At the PBE0-D3(BJ)//ωB97X-D3(BJ) level, the gas-phase dissociative electron attachment e⁻ + GaBr3(OMe2) → GaBr2(OMe2) + Br⁻ (remark: not checked against measurements) shows a thermochemical reaction threshold ΔE(0 K) of 0.46 eV.

At the r2SCAN-D4//ωB97X-D3(BJ) level, dissociative ionization of gaseous TaCl4(OH) by electron impact to give TaCl4 + OH⁺ + 2 e⁻ (remark: not checked against measurements) shows a thermochemical reaction threshold ΔE(0 K) of 17.41 eV.

At the r2SCAN-D4//ωB97X-D3(BJ) level, dissociative ionization of gaseous HfF2(OH)2 by electron impact to give HfF2(OH) + OH⁺ + 2 e⁻ (remark: not checked against measurements) shows a thermochemical reaction threshold ΔE(0 K) of 18.60 eV.

At the r2SCAN-D4//ωB97X-D3(BJ) level, the gas-phase dissociative electron attachment e⁻ + GaMe2(OEt) → GaMe2 + OEt⁻ (remark: not checked against measurements) shows a thermochemical reaction threshold ΔE(0 K) of 2.34 eV.

At the ωB97M-V//ωB97X-D3(BJ) level, the gas-phase dissociative electron attachment e⁻ + Ge(OH)(Me-amd) → Ge(Me-amd)⁻ (rearranged) + OH (Me-amd: N,N'-dimethylacetamidinato) (remark: not checked against measurements) shows a thermochemical reaction threshold ΔE(0 K) of 4.18 eV.

At the PBE0-D3(BJ)//ωB97X-D3(BJ) level, the gas-phase ion-pair formation e⁻ + MgH(OMe) → MgH⁺ + OCH3⁻ + e⁻ (remark: not checked against measurements) shows a thermochemical reaction threshold ΔE(0 K) of 9.55 eV.

According to r2SCAN-D4//ωB97X-D3(BJ), the gas-phase dissociative ionization e⁻ + AuCl(PMe3) → Au(PMe3) + Cl⁺ + 2 e⁻ (remark: not checked against measurements) has a thermochemical reaction threshold ΔE(0 K) of 17.69 eV.

At the r2SCAN-D4//ωB97X-D3(BJ) level, the NbFCl2⁺ + Cl + 2e⁻ channel in electron ionization of gaseous NbFCl3 (remark: not checked against measurements) shows a thermochemical reaction threshold ΔE(0 K) of 12.23 eV.

At the PBE0-D3(BJ)//ωB97X-D3(BJ) level, the gas-phase dissociative electron attachment e⁻ + SiH3(Me-amd) → SiH3 + Me-amd⁻ (Me-amd: N,N'-dimethylacetamidinato) (remark: not checked against measurements) shows a thermochemical reaction threshold ΔE(0 K) of 2.15 eV.

At the ωB97M-V//ωB97X-D3(BJ) level, the appearance of Cl⁺ from gaseous RhCl4 under electron impact (co-products: RhCl3 + 2 e⁻) (remark: not checked against measurements; a ground state's spin is unsure) shows a thermochemical reaction threshold ΔE(0 K) of 14.75 eV.

According to B2GP-PLYP-D3(BJ)//ωB97X-D3(BJ), the gas-phase ion-pair formation e⁻ + InMe(OAc) → InMe⁺ + OAc⁻ + e⁻ (remark: not checked against measurements) has a thermochemical reaction threshold ΔE(0 K) of 7.00 eV.

At the PBE0-D3(BJ)//ωB97X-D3(BJ) level, the gas-phase dissociative electron attachment e⁻ + Se(OH)(OEt) → Se(OH)⁻ + OEt (remark: not checked against measurements; a structure keeps a stray imaginary mode) shows a thermochemical reaction threshold ΔE(0 K) of 0.61 eV.

At the PBE0-D3(BJ)//ωB97X-D3(BJ) level, the CHCCC⁺ + H + 2e⁻ channel in electron ionization of gaseous C4H2 (parent molecule: butadiyne) shows a thermochemical reaction threshold ΔE(0 K) of 15.40 eV.

At the PBE0-D3(BJ)//ωB97X-D3(BJ) level, the gas-phase dissociative ionization e⁻ + CF2=CH → CF2 + CH⁺ + 2 e⁻ (parent molecule: 2,2-difluorovinyl radical) (remark: not checked against measurements) shows a thermochemical reaction threshold ΔE(0 K) of 16.28 eV.

According to CCSD(T)//ωB97X-D3(BJ), the gas-phase dissociative ionization e⁻ + Zn(OSiMe3) → Zn + OSiMe3⁺ (rearranged) + 2 e⁻ (remark: not checked against measurements) has a thermochemical reaction threshold ΔE(0 K) of 8.22 eV.

According to CCSD(T)//ωB97X-D3(BJ), the gas-phase dissociative ionization e⁻ + FeF(CO) → FeF + CO⁺ + 2 e⁻ (remark: not checked against measurements; a ground state's spin is unsure) has a thermochemical reaction threshold ΔE(0 K) of 15.21 eV.

At the PBE0-D3(BJ)//ωB97X-D3(BJ) level, the gas-phase dissociative electron attachment e⁻ + SiH3(nBu) → SiH2(nBu) + H⁻ (remark: not checked against measurements) shows a thermochemical reaction threshold ΔE(0 K) of 3.15 eV.

At the r2SCAN-D4//ωB97X-D3(BJ) level, the reaction CoCl2(NH2)(g) + e⁻ → CoCl2⁻(g) + NH2⁺(g) + e⁻ (remark: not checked against measurements) shows a thermochemical reaction threshold ΔE(0 K) of 10.49 eV.

According to ωB97M-V//ωB97X-D3(BJ), the gas-phase dissociative ionization e⁻ + AlMe(OEt) → Al(OEt)⁺ + CH3 + 2 e⁻ (remark: not checked against measurements) has a thermochemical reaction threshold ΔE(0 K) of 9.98 eV.

At the PBE0-D3(BJ)//ωB97X-D3(BJ) level, the gas-phase dissociative electron attachment e⁻ + Ge(tBu)Cl3 → GeCl3 + tBu⁻ (remark: not checked against measurements) shows a thermochemical reaction threshold ΔE(0 K) of 3.19 eV.

At the CCSD(T)//ωB97X-D3(BJ) level, the gas-phase dissociative ionization e⁻ + ReO3(OMe) → ReO3⁺ + OCH3 + 2 e⁻ (remark: not checked against measurements; some of this molecule's thresholds have a large triples correction) shows a thermochemical reaction threshold ΔE(0 K) of 14.60 eV.

At the r2SCAN-D4//ωB97X-D3(BJ) level, the reaction SnCl4(OH2)(g) + e⁻ → SnCl3(OH2)⁺(g) + Cl⁻(g) + e⁻ (remark: not checked against measurements) shows a thermochemical reaction threshold ΔE(0 K) of 7.29 eV.

At the PBE0-D3(BJ)//ωB97X-D3(BJ) level, the gas-phase DEA channel HfCl4(py) + e⁻ → HfCl4⁻ + py (py: pyridine) (remark: not checked against measurements) shows a thermochemical reaction threshold ΔE(0 K) of -0.14 eV.

At the ωB97M-V//ωB97X-D3(BJ) level, the TaF4(C2H4)⁺ + F + 2e⁻ channel in electron ionization of gaseous TaF5(C2H4) (remark: not checked against measurements) shows a thermochemical reaction threshold ΔE(0 K) of 12.98 eV.

At the PBE0-D3(BJ)//ωB97X-D3(BJ) level, the gas-phase dissociative electron attachment e⁻ + TeMe(SiH3) → TeMe⁻ + SiH3 (remark: not checked against measurements) shows a thermochemical reaction threshold ΔE(0 K) of 0.98 eV.

At the r2SCAN-D4//ωB97X-D3(BJ) level, the reaction GaH2F(g) + e⁻ → GaH2⁻(g) + F(g) (remark: not checked against measurements) shows a thermochemical reaction threshold ΔE(0 K) of 4.52 eV.

According to ωB97M-V//ωB97X-D3(BJ), the gas-phase dissociative electron attachment e⁻ + TiMeF → TiF + CH3⁻ (remark: not checked against measurements) has a thermochemical reaction threshold ΔE(0 K) of 2.70 eV.

At the ωB97M-V//ωB97X-D3(BJ) level, the gas-phase dissociative ionization e⁻ + MoF2 → MoF⁺ + F + 2 e⁻ (remark: not checked against measurements) shows a thermochemical reaction threshold ΔE(0 K) of 13.12 eV.

At the r2SCAN-D4//ωB97X-D3(BJ) level, the gas-phase dissociative ionization e⁻ + IrCp(NCMe) → Ir(NCMe) + Cp⁺ + 2 e⁻ (NCMe: acetonitrile) (remark: not checked against measurements) shows a thermochemical reaction threshold ΔE(0 K) of 11.71 eV.

According to r2SCAN-D4//ωB97X-D3(BJ), the SeO2⁺ + Br + 2e⁻ channel in electron ionization of gaseous SeO2Br (remark: not checked against measurements) has a thermochemical reaction threshold ΔE(0 K) of 12.03 eV.

According to B2GP-PLYP-D3(BJ)//ωB97X-D3(BJ), the appearance of Cl⁺ from gaseous V(CF3)Cl3 under electron impact (co-products: V(CF3)Cl2 + 2 e⁻) (remark: not checked against measurements) has a thermochemical reaction threshold ΔE(0 K) of 16.45 eV.

According to PBE0-D3(BJ)//ωB97X-D3(BJ), the gas-phase ion-pair formation e⁻ + GeMe(NH2)3 → GeMe(NH2)2⁺ + NH2⁻ + e⁻ (remark: not checked against measurements) has a thermochemical reaction threshold ΔE(0 K) of 8.96 eV.